Simulation summary

When a gain peak (mostly the antisymmetric deformation of CH3 bonded to C; the higher in wavenumber of 2 such) in the infrared difference spectrum (after less before, reacting groups only, field normal to the surface, 20 cm-1 line width) of the step O-H* + AlEt3 → O-AlEt2* + C2H6 on hydroxylated monoclinic HfO2(-111), with 2.3 terminal OH and 2.3 bridging OH per nm² (1.3 nm² cell) is calculated with r2SCAN+rVV10 (remark: not checked against measurements; the product may have lower forms), the infrared intensity gained (per cell, as that of one line of the same height) is 2.1 km/mol.
When a gain peak (mostly the antisymmetric deformation of CH3 bonded to N; the highest in wavenumber of 3 such) in the infrared difference spectrum (after less before, reacting groups only, field normal to the surface, 20 cm-1 line width) of the step Hf(NMe2)4 → Hf(NMe2)3* + NMe2* on Ru(0001) covered by a quarter monolayer of hcp-hollow O in a (2×2) structure (1.0 nm² cell) is calculated with r2SCAN+rVV10 (remark: not checked against measurements; the product may have lower forms), the infrared intensity gained (per cell, as that of one line of the same height) is 5.8 km/mol.
We ran r2SCAN+rVV10 on a gain peak (mostly the rock of CH3 bonded to N; the lower in wavenumber of 2 such) in the infrared difference spectrum (after less before, reacting groups only, field normal to the surface, 20 cm-1 line width) of the step SiMe3(NMe2) → SiMe3* + NMe2* on bare h-La2O3(0001) (1.2 nm² cell) (remark: not checked against measurements; the product may have lower forms) and found that its infrared intensity gained (per cell, as that of one line of the same height) is 4.7 km/mol.
When a gain peak (mostly the antisymmetric deformation of CH3 bonded to Hf) in the infrared difference spectrum (after less before, reacting groups only, field normal to the surface, 20 cm-1 line width) of the step O-H* + Hf(MeCp)2Me(OMe) → O-Hf(MeCp)Me(OMe)* + MeCpH on α-cristobalite SiO2(101) surface with 4.9 single silanol groups per nm² (1.6 nm² cell) is calculated with r2SCAN+rVV10 (remark: not checked against measurements; the product may have lower forms), the infrared intensity gained (per cell, as that of one line of the same height) is 2.3 km/mol.
When a gain peak (mostly the antisymmetric C-H stretch of CH3 bonded to Si) in the infrared difference spectrum (after less before, reacting groups only, field normal to the surface, 20 cm-1 line width) of the step O-H* + SiMe3(NMe2) → O-SiMe3* + HNMe2 on Ge(100)-(2×1) surface made up of H–Ge–Ge–OH dimers with all OH groups on one side of the row (1.3 nm² cell) is calculated with r2SCAN+rVV10 (remark: not checked against measurements; the product may have lower forms), the infrared intensity gained (per cell, as that of one line of the same height) is 17 km/mol.
We ran r2SCAN+rVV10 on a gain peak (mostly the antisymmetric C-H stretch of CH3 bonded to N; the 3rd highest in wavenumber of 4 such) in the infrared difference spectrum (after less before, reacting groups only, field normal to the surface, 20 cm-1 line width) of the step Hf(NMe2)4 → Hf(NMe2)3* + NMe2* on bare (10-10) facet of AlN (0.9 nm² cell) (remark: not checked against measurements; the product may have lower forms) and found that its infrared intensity gained (per cell, as that of one line of the same height) is 41 km/mol.
We ran r2SCAN+rVV10 on a gain peak (mostly the O-H stretch of weakly hydrogen-bonded OH bonded to two Al) in the infrared difference spectrum (after less before, reacting groups only, field normal to the surface, 20 cm-1 line width) of the step O-SiMe3* + Al2Me6 → O-Al2Me5* + SiMe4 (earlier: SiMe3(NMe2) binds at O-H and loses NMe2 as HNMe2) on hydroxylated (0001) surface of α-Al2O3 at a bridging OH coverage of 15.3 nm⁻² (1.4 nm² cell) (remark: not checked against measurements; the product may have lower forms) and found that its infrared intensity gained (per cell, as that of one line of the same height) is 95 km/mol.
We ran r2SCAN+rVV10 on a gain peak (mostly the rock of CH3 bonded to N) in the infrared difference spectrum (after less before, reacting groups only, field normal to the surface, 20 cm-1 line width) of the step SiMe3(NMe2) → SiMe3* + NMe2* on Mo(110)-(2×1)-O with O in threefold hollows at half-monolayer coverage (1.1 nm² cell) (remark: not checked against measurements; the product may have lower forms) and found that its infrared intensity gained (per cell, as that of one line of the same height) is 2.1 km/mol.
When a gain peak (mostly the symmetric S-H stretch of hydrogen-bonded SH2 bonded to Zn) in the infrared difference spectrum (after less before, reacting groups only, field normal to the surface, 20 cm-1 line width) of the step S-H* + MoO2Cl2 → S-MoO2Cl* + HCl on cubic (zinc-blende) ZnS(110) with H2S adsorbed two-thirds molecularly and one-third dissociatively as SH and H, at one molecule per surface Zn site (1.2 nm² cell) is calculated with r2SCAN+rVV10 (remark: not checked against measurements; the product may have lower forms), the infrared intensity gained (per cell, as that of one line of the same height) is 1.3 km/mol.